Computed values

- rhombohedral GaNi2BiO6 (R3): PBE+U total magnetic moment per atom 0.00 μB per atom
- orthorhombic Co2Fe3 (Fmmm): GGA-PBEsol calculated VBM–CBM gap 0.00 eV
- GeCSi10 (Cm), +1.12% shear strain between [010] and [001]: r²SCANh calculated VBM–CBM gap 0.60 eV
- Pb2ZrSnO6 (Amm2): r²SCAN (remark: doubtful) minimum first-shell coordination distance d_min of O 2.018 Å